Simulation summary

With r2SCAN+rVV10, we obtain for the (2-1-12) surface of MgCd2I6 [P-31m, trigonal] a surface energy per unit area of 0.2 J/m².